Calculated properties

wurtzite GaN (P6_3mc), Mo_Ga center, charge +1, spin 1, about C3v symmetry, nucleus: N with 3 Ga at 1.98 Å and 1 Mo at 2.02 Å, 2.02 Å from the atom with the most spin
functional: r2SCAN on HSE06 geometries
¹⁴N nuclear quadrupole coupling constant: -0.23 MHz
Voronoi spin population of the atom: 0.076 electrons

wurtzite AlN (P6_3mc), Ge_Al–H_i complex, charge +1, spin 1/2, about Cs symmetry, nucleus: N with 4 Al at 1.87 to 1.90 Å, 2.32 Å from the atom with the most spin
functional: r2SCAN on HSE06 geometries
remark: this charge is never the stable one
¹⁴N nuclear quadrupole coupling constant: 0.07 MHz
Voronoi spin population of the atom: 0.057 electrons

β-Si3N4 (P6_3/m), Hg_Si center, charge -3, spin 1/2, about Cs symmetry, nucleus: N with 2 Si at 1.65 Å and 1 Hg at 2.21 Å, 2.21 Å from the atom with the most spin
functional: r2SCAN on HSE06 geometries
remark: this charge is never the stable one
¹⁴N nuclear quadrupole coupling constant: -1.41 MHz
Voronoi spin population of the atom: 0.154 electrons

B1 N1 (F-43m), Mg_B–v_N complex, charge +1, spin 1/2, about C3v symmetry, nucleus: N with 4 B at 1.49 to 1.61 Å, 1.49 Å from the atom with the most spin, mean of 6 alike
functional: r2SCAN on HSE06 geometries
¹⁴N nuclear quadrupole coupling constant: -0.83 MHz
Voronoi spin population of the atom: 0.018 electrons

HfZrO4 (Pc), N on O's site next to N on O's site, polar orthorhombic phase, Hf and Zr in alternate (001) planes, charge +3, spin 1/2, on the O site with 2 Hf and 1 Zr at a mean 2.11 Å and the O site with 2 Hf and 2 Zr at a mean 2.19 Å, about C1 symmetry, nucleus: N with 1 N at 1.17 Å, 2 Hf at 2.26 to 2.70 Å and 1 Zr at 2.42 Å, part of the defect and with the most spin
functional: r2SCAN on HSE06 geometries
¹⁴N nuclear quadrupole coupling constant: 3.46 MHz
Voronoi spin population of the atom: 0.449 electrons

baddeleyite (ZrO2), F_O–N_O complex, charge +1, spin 1/2, on the O site with 3 Zr at a mean 2.09 Å and the O site with 3 Zr at a mean 2.09 Å, about C1 symmetry, nucleus: N with 3 Zr at 2.13 to 2.20 Å, part of the defect and with the most spin
functional: r2SCAN on HSE06 geometries
remark: this charge is never the stable one
¹⁴N nuclear quadrupole coupling constant: 6.27 MHz
Voronoi spin population of the atom: 0.834 electrons

rutile GeO2 (P4_2/mnm), N_O–N_O complex, charge -1, spin 1/2, about C1 symmetry, nucleus: N with 3 Ge at 1.90 to 1.92 Å, part of the defect and with the most spin
functional: r2SCAN on HSE06 geometries
¹⁴N nuclear quadrupole coupling constant: 3.00 MHz
Voronoi spin population of the atom: 0.791 electrons

sinoite (Si2N2O), Al_Si–Al_Si complex, charge -1, spin 1/2, about C1 symmetry, nucleus: N with 2 Si at 1.68 to 1.70 Å and 1 Al at 1.82 Å, 2.85 Å from the atom with the most spin
functional: r2SCAN on HSE06 geometries
¹⁴N nuclear quadrupole coupling constant: -1.31 MHz
Voronoi spin population of the atom: 0.049 electrons

cubic Y2O3 (Ia-3), N on O's site next to a vacancy of Y, charge 0, spin 1, on the Y site with 6 O at a mean 2.28 Å, about C1 symmetry, nucleus: N with 1 O at 1.26 Å and 2 Y at 2.70 to 2.75 Å, part of the defect and with the most spin
functional: r2SCAN on HSE06 geometries
¹⁴N nuclear quadrupole coupling constant: 2.24 MHz
Voronoi spin population of the atom: 1.324 electrons

hexagonal La2O3 (P-3m1), Al on La's site next to N on O's site, charge 0, spin 1/2, on the O site with 6 La at a mean 2.73 Å, about Cs symmetry, nucleus: N with 5 La at 2.43 to 2.75 Å, part of the defect and with the most spin
functional: r2SCAN on HSE06 geometries
remark: this charge is never the stable one
¹⁴N nuclear quadrupole coupling constant: 5.71 MHz
Voronoi spin population of the atom: 0.870 electrons